Simulation summary

The Nb–vacancy complex (Nb$_{\mathrm{Zr}}$–v$_{\mathrm{O}}$) in monoclinic O$_2$Zr (charge +2, spin 1/2, on the O site with 3 Zr at a mean 2.09 Å, about C1 symmetry, nucleus: O with 1 Nb at 2.00 Å and 3 Zr at 2.19 to 2.32 Å, 2.0 Å from the atom with the most spin) was studied in DFT-HSE06, where its ¹⁷O principal hyperfine coupling constant (smallest in magnitude) equals -0.20 MHz, its intermediate-magnitude principal value of the ¹⁷O hyperfine tensor equals -0.41 MHz, its ¹⁷O principal hyperfine coupling constant (largest in magnitude) equals -14.6 MHz and its core-polarization contribution to the ¹⁷O isotropic hyperfine coupling constant equals 1.91 MHz.

The Ca–N complex (Ca$_{\mathrm{Hf}}$–N$_{\mathrm{O}}$) in monoclinic HfO$_2$ (P2$_1$/c) (charge +2, spin 1/2, on the O site with 3 Hf at a mean 2.08 Å, about C1 symmetry, nucleus: O with 1 N at 1.35 Å, 2 Hf at 2.17 to 2.55 Å and 1 Ca at 2.26 Å, 1.35 Å from the atom with the most spin) was studied in DFT-HSE06, where its ¹⁷O principal hyperfine coupling constant (smallest in magnitude) equals 11.8 MHz, its intermediate-magnitude principal value of the ¹⁷O hyperfine tensor equals 14.2 MHz, its ¹⁷O principal hyperfine coupling constant (largest in magnitude) equals -74.1 MHz and its core-polarization contribution to the ¹⁷O isotropic hyperfine coupling constant equals 22.0 MHz.